Sr3Rh3Cu8 (Immm)
functional: DFT-r2SCAN
mean Bader charge (Sr): 1.35 e
mean Bader charge (Rh): -0.67 e
mean Bader charge (Cu): -0.26 e

Ti4Sn2C (I4/mmm)
functional: DFT-r2SCAN
mean Bader charge (Ti): 1.28 e
mean Bader charge (Sn): -1.45 e
mean Bader charge (C): -2.20 e

Cs6Ni5F16 (#64)
functional: r2SCAN+U
mean Bader charge (Cs): 0.93 e
mean Bader charge (Ni): 1.45 e
mean Bader charge (F): -0.80 e

Sr5PdAu2 (#140)
functional: DFT-r2SCAN
mean Bader charge (Sr): 1.19 e
mean Bader charge (Pd): -2.40 e
mean Bader charge (Au): -1.70 e